First-principles data

* aluminum nitride (AlN), Ta_Al defect, charge 0, spin 1, about C3v symmetry, nucleus: N with 4 Al at 1.92 to 1.97 Å and 1 Ta at 2.65 Å, 2.65 Å from the atom with the most spin: r2SCAN on HSE06 geometries (remark: in a test radical the isotropic part was over 25% off the all-electron value) isotropic hyperfine parameter A_iso of ¹⁴N 0.60 MHz, dipolar hyperfine coupling T of ¹⁴N (A∥ = A_iso + 2T) -0.38 MHz
* h-BN (P63/mmc), Al on B's site next to C on B's site, at the measured lattice, charge 0, spin 1/2, about C1 symmetry, nucleus: N with 1 C at 1.43 Å and 2 B at 1.45 to 1.49 Å, 1.43 Å from the atom with the most spin: DD-PBE0 on HSE06 geometries isotropic hyperfine parameter A_iso of ¹⁴N -4.78 MHz, dipolar hyperfine coupling T of ¹⁴N (A∥ = A_iso + 2T) 1.03 MHz, ¹⁴N NQCC 2.44 MHz, atomic spin population (Voronoi partitioning) 0.021 electrons